Simulation summary

- Nb2Mo3 (R-3m), (11-20) surface, 9.0 Å film: MACE-MPA-0 (machine-learned potential) surface energy γ 2.62 J m-2
- Nb2MoCu (P4/mmm), neutral Mo-on-Nb antisite, 32-atom cell: r²SCAN+D3(BJ)-ATM density of states N(E) averaged over approximately E_F ± 0.4 eV 0.719 states/eV per atom